First-principles data

- tetragonal Ti₄GaAl in P4/mmm, tetragonal: r²SCAN electron occupation of the 3p subshell per aluminum atom 2.6, occupied Al 3p band center relative to the Fermi level -2.72 eV
- tetragonal Rb₂(N₃)Br in P4/mbm, tetragonal: r2SCAN+rVV10 electron occupation of the 4p subshell per rubidium atom 6.0, band center ε_4p − E_VBM of occupied Rb states -9.83 eV, electron occupation of the 2p subshell per nitrogen atom 3.3, band center ε_2p − E_VBM of occupied N states -4.08 eV, electron occupation of the 4p subshell per bromine atom 5.8, band center ε_4p − E_VBM of occupied Br states -1.49 eV
- Cs3La2ScSe6 in C2/m: r2SCAN+rVV10 electron occupation of the 5p subshell per cesium atom 6.0, band center ε_5p − E_VBM of occupied Cs states -8.13 eV, electron occupation of the 5d subshell per lanthanum atom 1.7, electron occupation of the 4f subshell per lanthanum atom 0.2, band center ε_4f − E_VBM of occupied La states -0.70 eV, electron occupation of the 3d subshell per scandium atom 1.5
- monoclinic BaAgAl in P2₁/c, monoclinic: r²SCAN electron occupation of the 5p subshell per barium atom 6.0, occupied Ba 5p band center relative to the Fermi level -14.04 eV, electron occupation of the 4d subshell per silver atom 9.8, occupied Ag 4d band center relative to the Fermi level -5.28 eV, electron occupation of the 3p subshell per aluminum atom 2.8, occupied Al 3p band center relative to the Fermi level -1.60 eV
- monoclinic K₅Eu₂Si₄O₁₃F in P2₁/m, monoclinic: r²SCAN electron occupation of the 3p subshell per silicon atom 0.9, band center ε_3p − E_VBM of occupied Si states -4.22 eV, electron occupation of the 2p subshell per oxygen atom 5.1, band center ε_2p − E_VBM of occupied O states -2.55 eV, electron occupation of the 2p subshell per fluorine atom 5.7, band center ε_2p − E_VBM of occupied F states -3.55 eV
- Ag2Cr3SbS8 in R-3m: r²SCAN electron occupation of the 5p subshell per antimony atom 2.4, electron occupation of the 3p subshell per sulfur atom 4.7, band center ε_3p − E_VBM of occupied S states -3.23 eV
- tetragonal HfCo₂Ga₅ in I4/mmm, tetragonal: r²SCAN electron occupation of the 5d subshell per hafnium atom 3.4, occupied Hf 5d band center relative to the Fermi level -2.80 eV, electron occupation of the 3d subshell per cobalt atom 8.0, occupied Co 3d band center relative to the Fermi level -1.71 eV, electron occupation of the 4s subshell per gallium atom 1.0, occupied Ga 4s band center relative to the Fermi level -7.09 eV
- ZnPSeS2 in C2/m: r2SCAN+rVV10 electron occupation of the 3d subshell per zinc atom 10, band center ε_3d − E_VBM of occupied Zn states -6.47 eV, electron occupation of the 3p subshell per phosphorus atom 3.0, electron occupation of the 4p subshell per selenium atom 4.6, band center ε_4p − E_VBM of occupied Se states -2.49 eV, electron occupation of the 3p subshell per sulfur atom 4.7